According to GGA-PBEsol, chalcopyrite zinc tin nitride ((001)-plane biaxial strain: +1%) has an E<sub>strain</sub> of 1.321 meV/atom and an average in-plane stress (tensile positive) of 1.566 GPa. At the r²SCAN level, NaLi2AcP2 (space group P-3m1) (-3% biaxial strain in the (0001) plane) shows an E<sub>strain</sub> of 15.15 meV/atom and an average in-plane stress (tensile positive) of -4.158 GPa.